Computed values

1. post-reactive complex for HfF4 + SiH2I2 → HfF3I + SiH2FI (ligand exchange, gas phase), total electron spin 0: ωB97X-D3(BJ) Hf-F bond length (bond that breaks during the reaction) 2.39 angstrom, Hf–F Mayer BO (bond cleaved in the reaction) 0.18, Si-I bond length (bond that breaks during the reaction) 3.90 angstrom, Si–I Mayer BO (bond cleaved in the reaction) 0.00, separation of the hafnium and iodine atoms between which the reaction forms a bond 2.70 angstrom, Mayer bond order of the Hf–I bond formed in the reaction 1.03
2. an intermediate of the gas-phase ligand exchange HfF4 + In(CH3)3 → Hf(CH3)F3 + In(CH3)2F, singlet, with both the old and the new bonds: ωB97X-D3(BJ) Hf-F bond length (bond that breaks during the reaction) 2.01 angstrom, Hf–F Mayer BO (bond cleaved in the reaction) 0.70, In-C bond length (bond that breaks during the reaction) 2.28 angstrom, In–C Mayer BO (bond cleaved in the reaction) 0.65, separation of the hafnium and carbon atoms between which the reaction forms a bond 2.52 angstrom, Mayer bond order of the Hf–C bond formed in the reaction 0.43